Simulation summary

HSE06 predicts that WBa$_3$O$_6$ [Fm-3m] has a calculated electronic band gap of 4.1 eV.